DFT results

We ran DFT-LDA on a sheet of WSSe and found that its mean in-plane stiffness (2D Young's modulus) is 138.4 N/m. When GaNi2Ta2 (space group P4/mbm, No. 127) is calculated with DFT (PBE), the lattice parameter a is 6.533 Å and the c-axis lattice parameter is 3.427 Å. When Ni8GeSi7 (space group Cm, No. 8) (+0.8% biaxial strain in the (001) plane) is calculated with GFN1-xTB (tight binding) (remark: doubtful: it relaxed to a cell whose proportions differ from the given one's by over 8%), the cell volume per atom is 14.0 Å^3/atom. We ran optB86b-vdW on MnCo (space group Pm-3m) and found that its Θ_D (elastic) is 531.4 K.